## NaSb2Te4 (R-3m)
r2SCAN+rVV10, with independent particles results
film's extinction coefficient k at 193 nm: 1.23
film's refractive index n at 193 nm: 0.91

## Dy11Ni4In9 (Cmmm)
r2SCAN, with independent particles results
film's extinction coefficient k at 193 nm: 2.03
film's refractive index n at 193 nm: 1.11

## 2H delafossite CuAlO2
r2SCAN with the gap of HSE06, with independent particles results
film's extinction coefficient k at 193 nm: 0.88
film's refractive index n at 193 nm: 1.21

## TbCuAs2 (P4/nmm)
r2SCAN, with independent particles results
film's extinction coefficient k at 193 nm: 2.07
film's refractive index n at 193 nm: 1.86
thickness for an optical density of 3 at 193 nm: 51 nm

## Sr3Bi2O (Pbam)
r2SCAN, with independent particles results
film's extinction coefficient k at 193 nm: 1.69
film's refractive index n at 193 nm: 1.21

## PrGa4 (Imma)
r2SCAN, with independent particles results
film's extinction coefficient k at 193 nm: 2.45
film's refractive index n at 193 nm: 0.68

## Pr2MgFeO6 (C2/m)
r2SCAN with the gap of HSE06, with independent particles results
film's extinction coefficient k at 193 nm: 0.65
film's refractive index n at 193 nm: 2.06

## Tc5Si (C2/m)
r2SCAN, with independent particles results
film's extinction coefficient k at 193 nm: 2.58
film's refractive index n at 193 nm: 1.11
thickness for an optical density of 3 at 193 nm: 43 nm

## SbTe (Fm-3m)
r2SCAN+rVV10, with independent particles results
film's extinction coefficient k at 193 nm: 1.25
film's refractive index n at 193 nm: 2.10

## BaAg3Al2 (Cmcm)
r2SCAN+rVV10, with independent particles results
film's extinction coefficient k at 193 nm: 1.50
film's refractive index n at 193 nm: 0.85
thickness for an optical density of 3 at 193 nm: 76 nm

## MgAg3Ga (P21/c)
r2SCAN, with independent particles results
film's extinction coefficient k at 193 nm: 1.38
film's refractive index n at 193 nm: 0.83

## NdCd12 (I4/mmm)
r2SCAN, with independent particles results
film's extinction coefficient k at 193 nm: 1.58
film's refractive index n at 193 nm: 0.26

## TiW3P4 (P-6m2)
r2SCAN, with independent particles results
film's extinction coefficient k at 193 nm: 2.74
film's refractive index n at 193 nm: 2.52
thickness for an optical density of 3 at 193 nm: 37 nm

## BaIn3Sn2 (P-3m1)
r2SCAN+rVV10, with independent particles results
film's extinction coefficient k at 193 nm: 1.93
film's refractive index n at 193 nm: 0.42

## Y6GaSi2 (Immm)
r2SCAN, with independent particles results
film's extinction coefficient k at 193 nm: 2.01
film's refractive index n at 193 nm: 1.29

## AgPb4 (Ccce)
r2SCAN, with independent particles results
film's extinction coefficient k at 193 nm: 1.71
film's refractive index n at 193 nm: 0.54

## BiNiSe (F-43m)
r2SCAN, with independent particles results
film's extinction coefficient k at 193 nm: 1.80
film's refractive index n at 193 nm: 1.19
thickness for an optical density of 3 at 193 nm: 62 nm

## MnRh4In3 (P4/mmm)
r2SCAN, with independent particles results
film's extinction coefficient k at 193 nm: 1.51
film's refractive index n at 193 nm: 1.99
thickness for an optical density of 3 at 193 nm: 70 nm

## Ag2MgSiSe4 (I-42m)
r2SCAN+rVV10 with the gap of HSE06, with independent particles results
film's extinction coefficient k at 193 nm: 1.43
film's refractive index n at 193 nm: 2.42

## DyAuIn (P-62m)
r2SCAN, with independent particles results
film's extinction coefficient k at 193 nm: 1.80
film's refractive index n at 193 nm: 1.27

## Ga4Se (I4/m)
r2SCAN+rVV10, with independent particles results
film's extinction coefficient k at 193 nm: 2.28
film's refractive index n at 193 nm: 0.47

## rock-salt YAs (Fm-3m)
r2SCAN, with independent particles results
film's extinction coefficient k at 193 nm: 2.06
film's refractive index n at 193 nm: 1.74

## VTe (P4/nmm)
r2SCAN+rVV10 with the gap of HSE06, with independent particles results
film's extinction coefficient k at 193 nm: 1.86
film's refractive index n at 193 nm: 1.39

## La2ScAl3 (R-3m)
r2SCAN, with independent particles results
film's extinction coefficient k at 193 nm: 2.23
film's refractive index n at 193 nm: 0.89
thickness for an optical density of 3 at 193 nm: 51 nm